Computed values

formula  symmetry  case  functional  remark  result
amorphous 1:2:1 indium-gallium-zinc oxide  -  O atom (neighbours Ga at 1.82 Å (which has 4 O), Ga at 1.88 Å (4 O), Zn at 2.03 Å (5 O); 3.13 Å from the defect) at an O vacancy (charge 0; the missing O was bonded to 2 Ga and 1 Zn; nearest metals Ga at 1.6 Å, Ga at 1.9 Å, Zn at 2.6 Å, Ga at 3.0 Å and Ga at 3.1 Å)  r²SCAN with a full core hole  such values missed their lab check; a learned potential made the glass  ΔE_onset (O K-edge XAS, relative to the same atom without the defect) -0.34 eV; O K-edge XANES centroid shift (same atom, with defect minus without) 0.15 eV
antipolar orthorhombic Pbca ZrO2  -  polar-phase (101) in-plane lattice, ε_∥ = +3%, this phase in its lowest-energy epitaxial orientation  DFT (LDA)  not checked against measurements  total energy difference with respect to the Pca2_1 ferroelectric film -10.2 meV per formula unit
GaN(10-10), with one NH2 on each top Ga and one H on each top N  -  band of the symmetric C-H stretch of CH3 bonded to Si (3 modes per cell) at the reacting site after the step N-H* + SiMe3(NMe2) → N-SiMe3* + HNMe2, 1.0 nm² cell  DFT (PBEsol)  not checked against measurements; another conformer than in r2SCAN+rVV10; the product may have lower forms  per-cell infrared absorption intensity for light polarized normal to the surface 6.6 km/mol
reaction Rh(EtCp)(cod)* → Rh(cyclo[CCH2CH2CHCHCH2CH2CH])(EtCp)* + H* on Rh(211) precovered with 1.1 (EtCp) per nm²  -  1.78 nm² cell, cod: 1,5-cyclooctadiene  RPBE//rev-vdW-DF2  an adsorbate's ring lies on the surface, and has nearly left its metal; DFT didn't follow the whole path; the reactant is unbound in this method, so this means little  forward barrier E_a,fwd, referenced to the adsorbed reactant 1.57 eV
4H-carborundum  P6_3mc  substitutional manganese impurity at the silicon site, 4H, Si(k) site, charge state -2, 5 unpaired electrons  HSE06 (partly with r²SCAN force constants) + T-matrix  not checked against measurements; the defect's scattering is probably a little low; a charged defect's resonance can depend on the cell's size; leaves out scattering by the defect's spin or reorientation  lowest frequency of resonant phonon scattering, identified from phase shifts, sharp or broad 5.6 THz
gold adatom on tungsten (100)  -  -  r²SCAN+rVV10  the slab's magnetism may be an artefact  closest W separation at the energetically most favourable adsorption site 2.76 Å; perpendicular height over the clean surface's highest atom, in the most favorable site 1.69 Å; atoms-in-molecules (AIM) charge at the lowest-energy site -0.72 e; unsigned Hirshfeld spin moment of the adatom in its ground-state adsorption site 0.01 μB
α-cristobalite SiO2(101) with 4.9 Q3 silanols (single Si-OH) per nm²  -  reaction O-VO(OiPr)2* + H → O-VO(OiPr)* + iPrOH (ligand's removal by a hydrogen atom; following O-H* + VO(OiPr)3 → O-VO(OiPr)2* + iPrOH; the grafted V is bonded to one O of the surface), 1.63 nm² surface cell  transition-state theory on ωB97M-V//r²SCAN+rVV10  not checked against measurements  log10 of the number of barrier crossings per second per free site from the gas at 1 Torr, 100 °C -0.5; log10 of the number of barrier crossings per second per free site from the gas at 1 Torr, 200 °C 0.7; log10 of the number of barrier crossings per second per free site from the gas at 1 Torr, 300 °C 1.5; log10 of the number of barrier crossings per second per free site from the gas at 1 Torr, 400 °C 2.1
amorphous In-Zn oxide (In:Zn = 2:1)  -  In atom (with a share of the trapped electrons; neighbours O at 2.12, 2.13, 2.22 and 2.25 Å; nearest metal In at 2.85 Å; 1.96 Å from the defect) at an O vacancy (charge 0; the missing O was bonded to 3 In and 1 Zn; nearest metals In at 2.0 Å, In at 2.1 Å, In at 2.5 Å, Zn at 2.8 Å and In at 3.0 Å)  HSE06 on r²SCAN geometries  such values missed their lab check, which had only other elements; a learned potential made the glass; it may ionize in a larger cell; the sign means little, as η is near 1  ¹¹⁵In quadrupolar coupling constant C_Q 180 MHz; η_Q 0.91
reaction Al(CH3)2(Cp)* → Al(CH3)(Cp)* + CH3* on Al-terminated Ni2Al3(10-11)  -  -  harmonic transition-state theory on optB88-vdW//rev-vdW-DF2  the same calculation in rev-vdW-DF2 missed its lab check on barriers  log10(k_rev/s⁻¹) at 300 °C, per site at unit coverages 7.6; log10 of the fraction of gas-phase collisions with the surface that lead to reaction at 300 °C 0.0
m-phase HfO2(001) on an amorphous SiO2 layer  -  O vacancy (charge -2; 5.9 Å into the monoclinic HfO2 from the interface; nearest its centre are Hf at 1.8 Å, Hf at 1.9 Å and Hf at 2.0 Å) in a stack  PBEsol on HSE06 geometries  atoms' shifts narrowly missed their lab check; one small model of the interface  mean initial-state O 1s core-level shift (CLS) in binding energy due to the defect for 2 atoms at 2.9 Å from its centre (lower in value of 2 inequivalent sets there) -0.34 eV; initial-state ΔBE(O 1s) due to the defect (single atom, higher ΔBE of 2 site types 2.9 Å from defect center) -0.29 eV; defect-induced ΔE_B(O 1s) (initial state, averaged over 2 atoms 3.0 Å from the defect center) -0.36 eV; change in initial-state O 1s binding energy caused by the defect at one atom 3.1 Å from its centre -0.36 eV; change in initial-state O 1s binding energy caused by the defect at one atom 3.4 Å from its centre -0.39 eV; change in initial-state Hf 4f binding energy caused by the defect at one atom 3.4 Å from its centre -0.40 eV
adsorbate-free amorphous Al2O3  -  one impact of a neutral 25 eV Ar atom, normal incidence (polar angle 0°), impact parameter 0.1 Å to the highest atom (O), 0.10 Å to top O and 1.49 Å to Al 0.5 Å below the top, slab temperature 0 K, depths below the host's topmost atom, negative above  r²SCAN molecular dynamics  the total energy wasn't well conserved; one trajectory, not a mean; a learned potential made the glass  kinetic energy (KE) of the substrate atoms at a simulation time of 1.2 fs 0.00 eV; kinetic energy (KE) of the substrate atoms at a simulation time of 7.1 fs 0.00 eV; kinetic energy (KE) of the substrate atoms at a simulation time of 13.1 fs 0.08 eV; kinetic energy (KE) of the substrate atoms at a simulation time of 19.8 fs 3.30 eV; kinetic energy (KE) of the substrate atoms at a simulation time of 21.4 fs 5.51 eV; kinetic energy (KE) of the substrate atoms at a simulation time of 31.9 fs 14.17 eV
ordered Hf0.5Zr0.5O2  Pc  substitutional chromium impurity at the hafnium site, polar orthorhombic phase, Hf and Zr in alternate (001) planes, charge -2, spin 2, about C1 symmetry, nucleus: Hf with 7 O at 2.04 to 2.29 Å, 3.69 Å from the atom with the most spin  hybrid DFT (HSE06)  hardly checked against measurements for such a metal; the isotropic part lacks core polarization  smallest-magnitude principal value of the ¹⁷⁷Hf hyperfine tensor 0.74 MHz; ¹⁷⁷Hf principal hyperfine coupling constant (middle by magnitude) 0.84 MHz; hafnium-177 hyperfine interaction tensor eigenvalue farthest from zero 1.03 MHz
SiH3Cl* scission to SiH3* + Cl* over Ni-terminated δ-phase Ni2Si (100) (lattice axes b < a < c) carrying 5.7 preadsorbed CO per nm²  -  surface cell area 1.05 nm²  r²SCAN+rVV10//rev-vdW-DF2  the same calculation in rev-vdW-DF2 missed its lab check on clean surfaces' barriers; the layer rearranges into a higher form than its reference, and a lower one may exist; the barrier may be too high, as the path starts above the reactants' lowest state; no saddle was found on the path  proposed-path peak energy vs. separately adsorbed products 0.92 eV
amorphous 3:1:1 indium-gallium-zinc oxide  -  In atom (bonded to 6 O; 2.70 Å from the defect) at interstitial H (charge -1; as a hydroxyl; nearest metals In at 2.7 Å, In at 2.7 Å, In at 2.7 Å, In at 2.8 Å and Ga at 3.1 Å)  DFT (r2SCAN)  such values missed their lab check, which had only other elements; a learned potential made the glass; metals trap two of the electrons, and in HSE06 such forms are almost never as stable as charge +1; includes a lasting rearrangement of the glass  ¹¹⁵In quadrupolar coupling constant C_Q 139 MHz; η_Q 0.30
an extra Co atom in amorphous SiO2 with one OH group to six Si  -  charge +2, Fermi level at mid-gap, mean over cells' lowest sites  DD-PBE0 on r²SCAN geometries  not checked against measurements; the glass is a bond-switching model  solution energy referenced to the isolated Co atom -2.81 eV
(CH3)2NNH2(ads) → N(CH3)2(ads) + NH2(ads) on Cl-covered Mo(110), initial Cl coverage 8.0 atoms nm⁻²  -  surface cell area 1.12 nm²  harmonic transition-state theory on r²SCAN+rVV10//rev-vdW-DF2  the same calculation in rev-vdW-DF2 missed its lab check on clean surfaces' barriers; the layer rearranges into a higher form than its reference, and a lower one may exist; the barrier may be too high, as the path starts above the reactants' lowest state; may be too fast, as any rise to the separated fragments isn't counted  log10 of the forward rate coefficient in s⁻¹ at 200 °C 4.6; log10 of the forward rate coefficient in s⁻¹ at 300 °C 6.0; log10 of the forward rate coefficient in s⁻¹ at 400 °C 6.9